First-principles data

With HSE06, we obtain for BaGe4O9 in P321 (+1.6% biaxial strain in the (11-20) plane, other dimensions held) a theoretical smallest valence-to-conduction band gap at the same k-point of 5.023 eV.

With PBEsol, we obtain for CaCrO6SnSr in F-43m a net magnetic moment μ of 0.20 μB per atom.

Calculations on Cs2SrBe2F8 in R-3m with r2SCAN0 yield a theoretical smallest valence-to-conduction band gap at the same k-point of 10.35 eV.

Calculations on CdLi2Sn in Fm-3m with SevenNet-0 (machine-learned potential) yield a cell volume per atom of 19.2 Å³/atom.

With PBEsol+U, we obtain for Cs2PtBr6 in Fm-3m (on the lattice of Cs2NpBr6) an isotropic Poisson ratio (VRH) of 0.191, a longitudinal acoustic velocity (polycrystalline average) of 1.472 km/s, a S-wave velocity of the polycrystalline material of 0.910 km/s and an elastic Debye temperature θ_D of 89.74 K.

Calculations on AgCd2GaSe4 in Cm with AM05 yield a cell volume per atom of 26.6 Å³/atom.

With PBEsol, we obtain for PtPd2Zn6 in C2/m (-1.5% biaxial strain in the (001) plane) a cell volume per atom of 13.7 Å³/atom.

With PBEsol, we obtain for AuSb3O6 in P2/m (at 10 GPa) an effective mass of electrons of 1.32 m_0.